DFT results

C1 Si1 (P63mc, #186), Ge_Si at the Si core of the vacancy-type Frank partial dislocation, 4H polytype, Burgers vector 1/4[0001], line along ⟨11-20⟩, fault plane (0001), lowest core structure found, one defect per 12.3 Å of line by r²SCAN -> distance between Ge and its closest neighboring atom at the core, charge 0 2.00 Å, Löwdin charge on Ge at the dislocation core in charge state 0 0.82 e, core-centre distance of the minimum-energy site, charge 0 2.1 Å, excess Voronoi volume of its most stable site in the clean dislocation core, for charge state 0 13.7 %